Calculated properties

Calculations on the point defect Ta(Ru)⁰ (site 2 of 3) in rhombohedral CuRu3Ta2Ti2 (space group R3m) (32-atom supercell) with r2SCAN+D3(BJ)-ATM yield a near-Fermi-level density of states (DOS, window half-width ≈ 0.4 eV) of 0.532 states/eV per atom.